Q: What does DFT (LDA) give for GaIn2La3 [#164] ((11-20) in-plane biaxial strain of -0.8%)?
A: The density of states within about 0.2 eV of the Fermi level is 0.591 states/eV per atom.

Task: estimate the PET-OMat-S (machine-learned potential) result for Ba2SrI6 [P-62m] (+1.6% uniaxial strain along [11-20]).
Answer: volume 41.8 Å³ per atom